Simulation summary

When the (110) surface of Fe5Sn (C2/m) (14.2 Å film) is calculated with HSE12s, the total magnetic moment per atom is 2.50 μB per atom.